First-principles data

Crystal	Case	Theory	Remark	O 1s binding energy shift in the initial-state approximation, relative to the O mean in the pristine film [eV]	ΔEB(O 1s, initial state) with respect to the same site in the defect-free cell [eV]
amorphous InGaZnO4 (cooled at 3 K/ps)	O atom (bonded to 1 In and 2 Ga; 3.04 Å from the defect) at an O vacancy (charge 0; the missing O was bonded to 3 In and 1 Zn; nearest metals In at 1.4 Å, In at 2.0 Å, In at 2.7 Å, Zn at 2.7 Å and Ga at 3.1 Å)	r2SCAN meta-GGA	not checked against measurements; a learned potential made the glass; it may ionize in a larger cell; with the core hole its sign may differ	-0.54	-0.14